DFT results

formula, case, method, remark, ΔEB(Cd 3d) relative to the perfect crystal [eV]
zinc blende cadmium(II) telluride, "mercury incorporated on the cadmium sublattice, charge 0, atom: Cd with 4 Te at 2.84 Å, 4.6 Å from the defect", PBEsol ΔSCF on r2SCAN geometries, "such values missed their lab check, which had only other elements", -0.01